DFT results

We ran HSE06 on Rh₅Zn₄Si(110) in #123 (slab thickness = 8.3 Å) and found that its computed bandgap energy is 0.0 eV. We ran MS-B86bl on a neutral V vacancy (6-fold site) in V3C2Si in P63/mmc (48-atom cell) and found that its electronic DOS in a window of about ±0.4 eV centered on the Fermi energy is 0.618 states/eV per atom. When Ir₄Co₅ in #139 is calculated with PBEsol, the electronic DOS in a window of about ±0.4 eV centered on the Fermi energy is 1.392 states/eV per atom, the spin polarization P close to the Fermi level is -7.02 % and the highest spin magnetic moment among all atomic sites is 1.169 μB. When Cd₆SO₅ in #146 is calculated with HSE06, the formation energy referenced to the P63mc phases of CdO and CdS is 29.54 meV per atom. We ran PBEsol on Lu-site Ag in zircon LuVO₄ (substitution level 1/6) (remark: doubtful: the moment doesn't fit the electron count, so bands are partly filled on this k-mesh) and found that its total magnetization of the cell is 1.186 μB and its highest spin magnetic moment among all atomic sites is 0.321 μB. We ran r²SCAN on Ag-site Ni (site 2 of 3) in Ag₃Cu₅ in #99 (substitution level 1/12) and found that its electronic DOS in a window of about ±0.4 eV centered on the Fermi energy is 0.305 states/eV per atom. When a neutral Y vacancy (next to 3 As, 2 P and 1 S) in Y₈As₄P₃S in #166 (32-atom host supercell, chemical potentials taken from the elemental phases) is calculated with r²SCAN+SOC (remark: doubtful: it includes the strain energy of another functional's geometry), the E_form is 5.8 eV. When a neutral interstitial H atom in GaB₄P₄Sb in #82 (periodic cell with 30 atoms) is calculated with HSE06, the computed widest band gap in the vicinity of the Fermi level is 1.043 eV and the computed energy gap between occupied and unoccupied states is 0.000 eV. When Mo-site Ta in Cs₃MoO₃F₃ in #146 (substitution level 1/4) is calculated with r²SCAN, the total magnetization of the cell is 1 μB and the highest spin magnetic moment among all atomic sites is 0.333 μB. We ran LDA on Ga₄NP₂As(11-20) in #156 (slab thickness = 3.7 Å) and found that its ionization potential (IP) is 5.8 eV. We ran PBEsol on Rh₇Co in #225 (remark: not the ground state) and found that its electronic DOS in a window of about ±0.4 eV centered on the Fermi energy is 1.369 states/eV per atom, its spin polarization P close to the Fermi level is 1.07 % and its highest spin magnetic moment among all atomic sites is 1.867 μB. We ran LDA on Br substituting for O in delafossite AgAlO2 in R-3m (1 in 14) (remark: doubtful: it includes the strain energy of another functional's geometry) and found that its substitutional energy is 5.5 eV.